Computed values

Within r2SCAN+rVV10, one Ar atom in La2Si2O7 in the amorphous state (at rest in the lowest-energy site of one cell, centered 2.51 Å from the nearest atom of the pristine glass, shortest contact Ar–O 2.65 Å) (remark: a learned potential made the glass) is found to have a harmonic wavenumber of the guest with the glass held still (highest mode) of 210 cm-1, a harmonic wavenumber of the guest with the glass held still (2nd highest mode) of 180 cm-1 and a harmonic wavenumber of the guest with the glass held still (3rd highest mode) of 140 cm-1.
One H2O molecule in GeS2 in the amorphous state (at one cell's bottleneck, in a ring of 9 Ge and 9 S atoms, centred 2.72 Å from the nearest atom of the undisturbed glass, closest contact H to S 2.31 Å, at the transition state) was studied in r2SCAN+rVV10 (remark: a learned potential made the glass; a lower path may be missing), where its harmonic wavenumber of the guest with the glass held still (7th highest mode) equals 170 cm-1 and its harmonic wavenumber of the guest with the glass held still (8th highest mode) equals 80 cm-1.
Within r2SCAN+rVV10, one N2 molecule in SnO2 in the amorphous state (at rest in the lowest-energy site of one cell, centered 1.88 Å from the nearest atom of the pristine glass, shortest contact N–O 2.39 Å) (remark: a learned potential made the glass; for the intact gas, which may also react with the glass) is found to have a harmonic wavenumber of the guest with the glass held still (highest mode) of 2470 cm-1, a harmonic wavenumber of the guest with the glass held still (2nd highest mode) of 330 cm-1, a harmonic wavenumber of the guest with the glass held still (3rd highest mode) of 300 cm-1, a harmonic wavenumber of the guest with the glass held still (4th highest mode) of 270 cm-1, a harmonic wavenumber of the guest with the glass held still (5th highest mode) of 240 cm-1 and a harmonic wavenumber of the guest with the glass held still (6th highest mode) of 230 cm-1.
One H2O molecule in GeSe2 in the amorphous state (transition state with closest guest–host pair H···Se at 2.38 Å, in one cell's bottleneck centred 2.47 Å from the nearest atom of the glass without the guest) was studied in r2SCAN+rVV10 (remark: a learned potential made the glass; bonds of the glass change; a lower path may be missing; the top is approximate, as no saddle converged), where its harmonic wavenumber of the guest with the glass held still (7th highest mode) equals 190 cm-1 and its harmonic wavenumber of the guest with the glass held still (8th highest mode) equals 140 cm-1.